With PET-MAD scaled to r2SCAN+rVV10, in a cluster expansion on structures that the potential relaxed and DFT didn't, we obtain for rock-salt lead telluride (space group Fm-3m, cubic) (pair: Pb Te) a proportion of anti-site defects at 1000 K (MLIP-based CE, DFT-scaled) of 0.0 % and an energy of ordering from an MLFF-trained cluster expansion scaled to density functional theory of 368 meV atom⁻¹.